Calculated properties

rhombohedral Ga12Rh6Sr in #166 / r2SCAN / volume: 16.8 Å³/atom
orthorhombic WCa3N3 in #63 / r2SCAN (remark: metallic, and in good metals electrons carry most of the heat) / bulk over shear modulus: 1.64 / longitudinal sound speed: 5.62 km/s / transverse sound speed: 3.26 km/s / mean sound speed: 3.62 km/s / Debye temperature: 423 K / minimum lattice thermal conductivity: 1.0 W/(m K)
Rb2Ni2UTe4 in P-1 / r²SCAN+rVV10 / energy of formation: -0.80 eV/atom
monoclinic Ga2Se2S in #9 / HSE06 / calculated band gap: 2.01 eV
orthorhombic Al3Rh2La in #63 / r2SCAN / reflectance (450 nm): 44 % / reflectance (550 nm): 50 % / reflectance (633 nm): 55 % / reflectance (650 nm): 57 %
hexagonal SnY6Sb2 in #189 / r²SCAN+rVV10 / states at the Fermi level per eV per atom of its element (Y 4d): 0.89 / states at the Fermi level per eV per atom of its element (Sn 5s): 0.023 / states at the Fermi level per eV per atom of its element (Sn 5p): 0.13 / states at the Fermi level per eV per atom of its element (Sb 5s): 0.006 / states at the Fermi level per eV per atom of its element (Sb 5p): 0.071
orthorhombic Rb7H5Se in #63 / r²SCAN+rVV10 shifted to the HSE06 gap / onset of direct absorption at 1 per μm: 3.09 eV / calculated onset above band gap: 0.05 eV / onset of direct absorption at 10 per μm: 3.83 eV / direct absorption at 589 nm: 0.00 per μm / efficiency of an ideal solar cell 0.5 μm thick by direct absorption: 2.3 %
tetragonal Th4CmO10 in #139 / r2SCAN / electron density of states mass: 4.2 m_e / effective density of conduction states at 300 K: 2.2e+20 per cm³ / distance to the next conduction band of its spin: 2.93 eV / hole mass: 1.9 m_e / hole density of states mass: 3.8 m_e / effective density of valence states at 300 K: 1.9e+20 per cm³
SrMnPoO6 in P312 / r²SCAN with spin–orbit coupling / magnetic anisotropy constant: 0.19 MJ/m³ / magnetic anisotropy energy: 0.15 meV per magnetic atom
rhombohedral RuV3Hf2 in #166 / r2SCAN / volume: 16.1 Å³/atom
rhombohedral FeMgO3 in #148 / r²SCAN+U / mean Bader charge (Mg): 1.76 e / mean Bader charge (Fe): 1.97 e / mean Bader charge (O): -1.24 e
monoclinic LaS2Br2 in #12 / r²SCAN+rVV10 / hole mass (at 4° from [10−1]): 15 m_e / hole mass (along b): 24 m_e / hole mass (at 8° from [101]): 35 m_e